Computed values

Compound, Theory, Remark, Result
"glassy Ge–Te–Se (8 at.% Ge, 78 at.% Te and 14 at.% Se)", r2SCAN+rVV10, a learned potential made the glass; this method failed its lab check; its conductivities tend to be low, AF thermal conductivity at 600 K 0.140 W/m·K
"glassy Ge–As–Se (30 at.% Ge, 25 at.% As and 45 at.% Se)", r2SCAN+rVV10, a learned potential made the glass; this method failed its lab check; its conductivities tend to be low, AF thermal conductivity at 100 K 0.149 W/m·K; AF thermal conductivity at 150 K 0.160 W/m·K; AF thermal conductivity at 200 K 0.164 W/m·K; AF thermal conductivity at 250 K 0.166 W/m·K; AF thermal conductivity at 400 K 0.169 W/m·K; AF thermal conductivity at 500 K 0.170 W/m·K
amorphous Ta54Al29Ti17 oxide, r2SCAN+rVV10, a learned potential made the glass; this method failed its lab check; its conductivities tend to be low, AF thermal conductivity at 600 K 0.930 W/m·K
amorphous Zn76Ga24 oxide, r2SCAN+rVV10, a learned potential made the glass; this method failed its lab check; its conductivities tend to be low, AF thermal conductivity at 600 K 0.857 W/m·K